DFT results

At the r2SCAN-L level, Hf$_8$Rh$_2$AgAu (#139) ((110) in-plane biaxial strain of -2%) shows a density of electronic states g(E) within roughly 0.4 eV on either side of the Fermi level of 0.600 states/eV per atom, an E$_{strain}$ of 11.59 meV per atom and a mean in-plane stress (negative in compression) of -4.445 GPa.

At the optB86b-vdW level, BaAlAu2Zn (I-4m2) shows a density of electronic states g(E) within roughly 0.2 eV on either side of the Fermi level of 0.524 states/eV per atom.

At the WC level, BaAgN2 (P4/mmm) (on the lattice of BaAgO2) shows a density of electronic states g(E) within roughly 0.2 eV on either side of the Fermi level of 1.201 states/eV per atom and a mean carrier speed at the Fermi energy of 3.126 10⁵ m/s.

According to GLLB-SC, MgZnO$_2$ (#160) ((0001) in-plane biaxial strain of +2%) has a CBM effective mass of 0.32 m_e.